First-principles data

1. rock-salt MgO:Nb,Li with 1 Nb_Mg and 3 Li_Mg in 16 formula units, lowest arrangement found, stress-free, space group Fmm2, pseudocubic axes a ≤ b ≤ c: PBEsol on r2SCAN+rVV10 geometries (remark: not checked against measurements) a-axis Born effective charge averaged over the Li atoms 1.06 e, average Born dynamical charge of Li along b 1.17 e, average Born effective charge of Li along the c axis 1.17 e, a-axis Born effective charge averaged over the Mg atoms 2.00 e, average Born dynamical charge of Mg along b 1.97 e, average Born effective charge of Mg along the c axis 1.97 e
2. single-layer h-BN (no substrate) with Cd_B next to V_N: rev-vdW-DF2 (remark: the electrons may not be bound; the conduction band edge is a weakly bound state; such values missed their lab check) transition level ε(−/2−) measured down from the CBM -1.14 eV
3. gaseous Ru(OAc)3, name: tris(acetato)ruthenium: binary-encounter-Bethe (BEB) theory on G0W0 levels//ωB97X-D3(BJ) (remark: not checked against measurements) total ionization cross section at an incident electron energy of 10 eV 0.193 Å², total ionization cross section at an incident electron energy of 12 eV 0.939 Å², total ionization cross section at an incident electron energy of 15 eV 3.31 Å², total ionization cross section at an incident electron energy of 20 eV 9.15 Å², total ionization cross section at an incident electron energy of 30 eV 18.3 Å², total ionization cross section at an incident electron energy of 50 eV 26.8 Å²
4. polar orthorhombic (Pca21) HfO2 with Sc on 12.5% of the cation sites and compensating vacancies on 3.12% of the O sites, (001) film at -2% biaxial strain, one quasi-random Hf28Sc4O62 cell, uniform polarization reversal with oxygen crossing the cation planes, through Pbcm: HSE06 on r2SCAN+rVV10 geometries (remark: not checked against measurements; includes an atom's hop to another site) switching barrier E_b 168.6 meV per formula unit